First-principles data

compound  system  theory  remark  result
SiO₂(101) (α-cristobalite, single SiOH: 4.9 nm⁻²)  Sn atom (in C6H20HfN3O3Sn; bonded to O and 3 N) of the adsorbed product of the step Hf-O-H* + Sn(NMe2)4 → Hf-O-Sn(NMe2)3* + HNMe2 (earlier: HfCl4 binds at O-H and loses Cl as HCl, then H2O replaces the grafted group's Cl with OH, releasing HCl (three times)), adsorbed at a surface density of 0.61 × 10¹⁴ per cm²  HSE06 ΔSCF on r²SCAN+rVV10 geometries  not checked against measurements; the product may have lower forms  core-level Sn 3d5/2 binding-energy shift (relative to Sn bonded to 4 N in gaseous Sn(NMe2)4) 0.94 eV
the gas-phase reaction Si(CH3)2(N(CH3)2)2 + SiH(OSiH3)3 → Si(CH3)2(N(CH3)2)(Si(OSiH3)3) + HN(CH3)2  second reactant: a molecular model of a hydride; surface modeled: silica  ωB97M-V//ωB97X-D3(BJ)  not checked against measurements  heat of reaction ΔH at 298 K 81.3 kJ/mol; molar Gibbs energy change on reaction at 100 °C and a pressure of 1 bar 82.1 kJ/mol; molar Gibbs energy change on reaction at 200 °C and a pressure of 1 bar 82.1 kJ/mol; molar Gibbs energy change on reaction at 300 °C and a pressure of 1 bar 82.1 kJ/mol; molar Gibbs energy change on reaction at 400 °C and a pressure of 1 bar 82.0 kJ/mol
adsorbed CH₂C on Al/Ni-terminated NiAl(110)  -  rev-vdW-DF2  -  closest C(ads)–Ni(surf) contact 1.90 Å; closest C(ads)–Al(surf) contact 2.19 Å; r(C–C) within the adsorbate 1.41 Å; intra-adsorbate C–H bond length 1.10 Å
CH₃NCH₂ adspecies on the Si termination of tetragonal MoSi₂(112)  -  RPBE//rev-vdW-DF2  the same calculation in rev-vdW-DF2 missed its lab check  Ead (negative = bound) -0.84 eV; formation energy referenced to gas-phase CH₄, NH₃ and H₂ 2.48 eV